DFT results

formula & case & method & remark & distance from the attacked Si to the leaving C [Å] & distance from the attacked Si to the molecule's Cl [Å] & distance from the molecule's Cl to the transferred H [Å] & distance from the leaving C to the transferred H [Å] \\
\hline
SiCO glass without hydrogen (carbon content 9 at.%, represented by Si42C10O64) & reaction Si-C + HCl → Si-Cl + H-C of one molecule with one Si-C bond, at one 1.88 Å bond picked for a low transition state, with the attacked Si bonded to 2 O and 2 C, and the leaving C to 4 Si at angles of 87°, 109° and 139° to the bond, at the transition state & r2SCAN+rVV10 & the glass is a bond-switching model & 2.26 & 2.63 & 1.81 & 1.18 \\